DFT results

| Compound | Symmetry | Functional | Result |
|---|---|---|---|
| monoclinic CoMnBr4 | C2/m | r²SCAN+U+rVV10 shifted to the HSE06 gap | threshold energy for direct absorption of 1 per micrometer 3.79 eV; calculated offset of the absorption onset above the band gap 0.59 eV; threshold energy for direct absorption of 10 per micrometer 4.57 eV; absorption coefficient at 589 nm from direct transitions 0.00 per μm; photovoltaic efficiency limit of a 0.5 μm film from direct optical transitions 0.5 % |
| orthorhombic La3ScSb2 | Immm | r²SCAN+rVV10 | ωp 2.44 eV; Fermi velocity vF (rms) 2.87 ×10⁵ m/s; product of electrical resistivity ρ and carrier mean free path λ 26.2 ×10⁻¹⁶ Ω m²; min. plasma freq. 1.81 eV; maximum plasma energy ħω_p 2.83 eV; figure of merit ρλ along the optimal transport axis 19.4 ×10⁻¹⁶ Ω m² |
| NaBa4Pu3O12 | C2/m | r²SCAN+U | calculated band gap Eg 1.5 eV |
| Ba2Y2O5 | C2/m | r²SCAN shifted to the HSE06 gap | long-wavelength refractive index 1.93; electronic contribution to the dielectric constant 3.71; refractive index n (λ = 589 nm) 1.96; optical birefringence (λ → ∞) 0.021; birefringence at 589 nm 0.023; Abbe number 38 |